First-principles data

formula  theory  remark  fragmentation energy at 0 K [eV]
loss of F⁻ from gaseous CFBrI⁻ to give CBrI  ωB97M-V//ωB97X-D3(BJ)  not checked against measurements  3.40